Task: estimate the PBEsol on HSE06 geometries result for Cd on the In site in c-In2O3 (charge 0, spin 1/2, on the In site with 6 O at a mean 2.19 Å, about C2 symmetry, nucleus: In with 6 O at 2.17 to 2.19 Å, 2.19 Å from the atom with the most spin, mean of 2 alike) (remark: the isotropic part lacks core polarization).
Answer: isotropic hyperfine coupling constant a_iso for ¹¹⁵In -48.8 MHz and ¹¹⁵In anisotropic HF coupling A_aniso (A∥ = A_iso + 2A_aniso) 1.52 MHz

Q: What does PBEsol on HSE06 geometries give for C on P's site next to C on P's site in zinc-blende InP (F-43m) (charge +1, spin 1/2, about Cs symmetry, nucleus: In with 3 P at 2.55 to 2.60 Å, with the most spin, mean of 2 alike) (remark: this charge is never the stable one; the isotropic part lacks core polarization)?
A: The isotropic hyperfine coupling constant a_iso for ¹¹⁵In is 895 MHz and the ¹¹⁵In anisotropic HF coupling A_aniso (A∥ = A_iso + 2A_aniso) is 42.0 MHz.